Calculated properties

When Pb_Ga in CuPt-ordered In0.5Ga0.5As [R3m, no. 160] (1/7 substitution) is calculated with PBE, the substitution energy is 1.1 eV.

When Ge substituting for P (next to 3 Ba and 6 Li) in LiBaP [P31m] (1 in 9) is calculated with r²SCAN+rVV10, the substitution energy is 2.1 eV.

When Al substituting for Ga in PtHg2GaPb2 [R-3m] (1 in 4) is calculated with MACE-MPA-0 (machine-learned potential), the substitution energy is 0.2 eV.

We ran MACE-MPA-0 (machine-learned potential) on Co_Si (next to 2 Ge and 2 Si) in Si2CGe [Pmm2, no. 25] (1/16 substitution) and found that its substitution energy is -1.3 eV.

When Si_Ga (site 3 of 4) in Ga6P5As [R3, no. 146] (1/12 substitution) is calculated with PBE, the substitution energy is 1.4 eV.

When Li substituting for Cd in MgCdCl4 [C2/m] (1 in 6) is calculated with PBE+D3(BJ), the substitution energy is 0.5 eV.

When S_N (site 1 of 2) in beta-trisilicon tetranitride (1/24 substitution) is calculated with LDA (remark: doubtful: it includes the strain energy of another functional's geometry), the substitution energy is 5.9 eV.

We ran PBE on Si_As in Li2Mg3As2S [P4/mmm, no. 123] (1/8 substitution) and found that its substitution energy is 1.9 eV.

We ran r²SCAN+D3(BJ) on Bi substituting for Te (next to 2 Cd, 1 Mg and 1 Zn) in MgCd2ZnTe4 [Amm2] (1 in 16) (remark: doubtful: it includes the strain energy of another functional's geometry) and found that its substitution energy is 2.3 eV.

We ran PBEsol on C_N in delta′-dititanium nitride [I4_1/amd, no. 141] (1/10 substitution) and found that its substitution energy is 2.3 eV.

When Hg_Al (6-fold site) in InGaAl2O6 [Cm, no. 8] (1/6 substitution) is calculated with PBE+D3(BJ) (remark: doubtful: it includes the strain energy of another functional's geometry), the substitution energy is 7.6 eV.

We ran PET-OMat-S (machine-learned potential) on Pb_Ga in ordered In0.75Ga0.25P [Amm2, no. 38] (-0.75% (001) epitaxial strain, dopant fraction 1/4) and found that its substitution energy is 1.6 eV.